SevenNet-l3i5 (machine-learned potential) predicts that GaAlN$_{2}$ (P3m1) has an elastic stiffness c44 of 91.44 GPa, an isotropic Poisson ratio (VRH) of 0.261, a calculated Vickers hardness (empirical relation) of 15.60 GPa, a polycrystalline longitudinal elastic wave velocity v$_{l}$ of 8.297 km s⁻¹, a transverse wave speed c$_{T}$ in a polycrystalline solid of 4.720 km s⁻¹ and a Debye temperature from elastic constants of 698.9 K.

PET-OMat-S (machine-learned potential) predicts that AlCuAg (P3m1) has an elastic stiffness c44 of 32.86 GPa, an isotropic Poisson ratio (VRH) of 0.364, a polycrystalline longitudinal elastic wave velocity v$_{l}$ of 4.548 km s⁻¹, a transverse wave speed c$_{T}$ in a polycrystalline solid of 2.102 km s⁻¹ and a Debye temperature from elastic constants of 285.1 K.

PET-MAD-S 1.6+D3(BJ) (machine-learned potential) gives Al$_{7}$GaP$_{8}$ (R3m) an elastic stiffness c44 of 42.65 GPa.

GFN1-xTB (tight binding) predicts that Ga$_{3}$InN$_{3}$As (P3m1) has an elastic stiffness c44 of 25.20 GPa, an isotropic Poisson ratio (VRH) of 0.318, a calculated Vickers hardness (empirical relation) of 4.890 GPa, a polycrystalline longitudinal elastic wave velocity v$_{l}$ of 4.651 km s⁻¹, a transverse wave speed c$_{T}$ in a polycrystalline solid of 2.401 km s⁻¹ and a Debye temperature from elastic constants of 315.7 K.

PET-MAD-S 1.6 (machine-learned potential) predicts that GaIn$_{2}$LuO$_{6}$ (R3) has an elastic stiffness c44 of 69.05 GPa.

SevenNet-l3i5 (machine-learned potential) gives CrMoWN$_{3}$ (R32) an elastic stiffness c44 of 102.1 GPa, an isotropic Poisson ratio (VRH) of 0.315, a polycrystalline longitudinal elastic wave velocity v$_{l}$ of 6.782 km s⁻¹, a transverse wave speed c$_{T}$ in a polycrystalline solid of 3.522 km s⁻¹ and a Debye temperature from elastic constants of 550.2 K.

MEAM (force field) predicts that Ni$_{3}$Fe$_{2}$Mn (P4/mmm) has an elastic stiffness c44 of 75.92 GPa.

PET-MAD-S 1.6 (machine-learned potential) predicts that SnGeSi$_{14}$ (P$\bar{4}$2m) has an elastic stiffness c44 of 62.54 GPa.

CHGNet 0.3.0 (machine-learned potential) predicts that AlInN$_{2}$ (P3m1) has an elastic stiffness c44 of 40.17 GPa, an isotropic Poisson ratio (VRH) of 0.345, a calculated Vickers hardness (empirical relation) of 8.527 GPa, a polycrystalline longitudinal elastic wave velocity v$_{l}$ of 6.699 km s⁻¹, a transverse wave speed c$_{T}$ in a polycrystalline solid of 3.261 km s⁻¹ and a Debye temperature from elastic constants of 460.7 K.

MACE-MPA-0 (machine-learned potential) predicts that Al$_{2}$CoRu (P4/mmm) has an elastic stiffness c44 of 137.6 GPa, an isotropic Poisson ratio (VRH) of 0.236, a polycrystalline longitudinal elastic wave velocity v$_{l}$ of 7.176 km s⁻¹, a transverse wave speed c$_{T}$ in a polycrystalline solid of 4.219 km s⁻¹ and a Debye temperature from elastic constants of 596.5 K.

GFN1-xTB (tight binding) gives SnPbSi6 (R3m) an elastic stiffness c44 of 13.66 GPa, an isotropic Poisson ratio (VRH) of 0.370, a polycrystalline longitudinal elastic wave velocity v$_{l}$ of 3.913 km s⁻¹, a transverse wave speed c$_{T}$ in a polycrystalline solid of 1.775 km s⁻¹ and a Debye temperature from elastic constants of 204.8 K.

GFN1-xTB (tight binding) predicts that Pb$_{5}$STe$_{4}$ (I4/mmm) has an elastic stiffness c44 of 12.61 GPa and an isotropic Poisson ratio (VRH) of 0.299.

MACE-MPA-0 (machine-learned potential) gives WZrLi$_{2}$O$_{6}$ (R3) an elastic stiffness c44 of 79.07 GPa, an isotropic Poisson ratio (VRH) of 0.231, a polycrystalline longitudinal elastic wave velocity v$_{l}$ of 6.068 km s⁻¹, a transverse wave speed c$_{T}$ in a polycrystalline solid of 3.589 km s⁻¹ and a Debye temperature from elastic constants of 527.7 K.

DFT (LDA) gives rock-salt indium arsenide an elastic stiffness c44 of 19.30 GPa.

MACE-MPA-0 (machine-learned potential) gives NaBiS2 (R-3m) (at 4.5 GPa) an elastic stiffness c44 of 37.30 GPa.

PET-OMat-S (machine-learned potential) predicts that VSrAs$_{2}$ (I4/mmm) has an elastic stiffness c44 of 37.97 GPa.

DFT (PBEsol) gives TaWV$_{2}$ (Fm$\bar{3}$m) an elastic stiffness c44 of 47.29 GPa, an isotropic Poisson ratio (VRH) of 0.381, a polycrystalline longitudinal elastic wave velocity v$_{l}$ of 4.868 km s⁻¹, a transverse wave speed c$_{T}$ in a polycrystalline solid of 2.136 km s⁻¹ and a Debye temperature from elastic constants of 293.3 K.

SevenNet-0 (machine-learned potential) predicts that Ni$_{2}$Pt$_{3}$Mn$_{3}$ (P4mm) (remark: not the ground state) has an elastic stiffness c44 of 48.35 GPa, an isotropic Poisson ratio (VRH) of 0.421, a polycrystalline longitudinal elastic wave velocity v$_{l}$ of 4.499 km s⁻¹, a transverse wave speed c$_{T}$ in a polycrystalline solid of 1.661 km s⁻¹ and a Debye temperature from elastic constants of 235.7 K.

MACE-MPA-0 (machine-learned potential) gives SnSi$_{7}$C$_{8}$ (P3m1) an elastic stiffness c44 of 110.9 GPa.

PET-OMat-S+D3(BJ) (machine-learned potential) gives AlGaP$_{2}$ (R3m) an elastic stiffness c44 of 43.26 GPa, an isotropic Poisson ratio (VRH) of 0.257, a calculated Vickers hardness (empirical relation) of 7.422 GPa, a polycrystalline longitudinal elastic wave velocity v$_{l}$ of 6.794 km s⁻¹, a transverse wave speed c$_{T}$ in a polycrystalline solid of 3.884 km s⁻¹ and a Debye temperature from elastic constants of 471.7 K.

MACE-MPA-0 (machine-learned potential) predicts that ZnHg$_{6}$S$_{7}$ (I$\bar{4}$m2) has an elastic stiffness c44 of 25.06 GPa.

SevenNet-0 (machine-learned potential) predicts that YAlN2 (P3m1) has an elastic stiffness c44 of 22.79 GPa, an isotropic Poisson ratio (VRH) of 0.379, a polycrystalline longitudinal elastic wave velocity v$_{l}$ of 6.262 km s⁻¹, a transverse wave speed c$_{T}$ in a polycrystalline solid of 2.760 km s⁻¹ and a Debye temperature from elastic constants of 377.8 K.

DFT (PBEsol) predicts that Pd (Fm-3m) has an elastic stiffness c44 of 77.51 GPa, an isotropic Poisson ratio (VRH) of 0.379, a polycrystalline longitudinal elastic wave velocity v$_{l}$ of 4.775 km s⁻¹, a transverse wave speed c$_{T}$ in a polycrystalline solid of 2.106 km s⁻¹ and a Debye temperature from elastic constants of 290.1 K. Measurements on it find a C44 of 71.37 GPa (single crystal, 293 K, ultrasonic), a Poisson's ratio of 0.39 (fcc), a longitudinal speed of sound of 4.599 km/s (298 K, quasi-isotropic), a transverse speed of sound of 1900 m/s (fcc) and a Debye temperature of 274 K (fcc).

PET-OMat-S (machine-learned potential) predicts that Pb$_{3}$SnC$_{2}$Ge$_{2}$ (P3m1) has an elastic stiffness c44 of 25.89 GPa.